{"compound": "HfO8Zr3", "space_group": "Pmm2", "system": "vanadium atom occupying a zirconium lattice site (site 2 of 2), 1 in every 12 substituted", "method": "GGA-PBE", "lattice constant a [Å]": 3.577, "lattice constant b [Å]": 7.277, "lattice constant c [Å]": 5.310, "mean distance from the doped site to its 4 nearest neighbours [Å]": 1.854, "change in volume per atom [%]": 0.092}
{"compound": "AsMoP(110)", "space_group": "Cmc21", "system": "film thickness 12.4 Å", "method": "LDA", "remark": "doubtful: it includes the strain energy of another functional's geometry", "surface energy [J/m²]": 2.1}
{"compound": "scacchite (MnCl2)", "space_group": "R-3m", "system": "sheet, 1 layer", "method": "HSEsol", "remark": "not the ground state", "largest spin moment on one atom [μB]": 4.553}
{"compound": "Mg2CoO4", "space_group": "Fd-3m", "system": "neutral Mg-on-Co antisite, 28-atom cell", "method": "GGA-PBE", "remark": "doubtful: the moment doesn't fit the electron count, so bands are partly filled on this k-mesh", "net spin moment of the cell [μB]": 5.869, "largest spin moment on one atom [μB]": 2.939}
{"compound": "2H-SiC", "space_group": "P63mc", "system": "(10-10) surface, 13.3 Å film, hydrogen-capped", "method": "HSE06@PBE", "ionization potential [eV]": 5.5}
{"compound": "Cd2SSe", "space_group": "R-3m", "system": "(11-20) surface, 6.0 Å film", "method": "GGA-PBE", "mean distance to the nearest neighbour [Å]": 2.736, "distance between the film's outermost nuclei [Å]": 4.041, "shortest distance between two atoms [Å]": 2.691}
{"compound": "GeAsSe", "system": "neutral Ge vacancy (site 1 of 2) in a sheet, 24-atom cell", "method": "HSE06@PBE", "ionization potential [eV]": 5.5}
{"compound": "monoclinic CoGe", "space_group": "C2/m", "system": "(100) surface, 11.6 Å film", "method": "GGA-PBEsol", "remark": "doubtful: it includes the strain energy of another functional's geometry", "surface energy [J/m²]": 2.1}
{"compound": "O4TiW(100)", "space_group": "I-4m2", "system": "film thickness 7.8 Å", "method": "optB86b-vdW+U", "remark": "doubtful", "work function [eV]": 3.8}
{"compound": "CNTi2", "space_group": "R-3m", "system": "neutral carbon on the nitrogen site (CN), 28-atom cell, μ_i = μ_i(pure element)", "method": "PET-OMat-S (machine-learned potential)", "formation energy [eV]": 1.8}
{"compound": "Al2BiNi12Sb", "space_group": "Fmm2", "system": "zinc atom occupying an aluminum lattice site (ZnAl), 1 in every 4 substituted", "method": "SevenNet-l3i5 (machine-learned potential)", "substitution energy [eV]": 1.1}
{"compound": "Sn2CGe", "space_group": "R3m", "method": "MACE-MPA-0 (machine-learned potential)", "volume [Å³ per atom]": 22}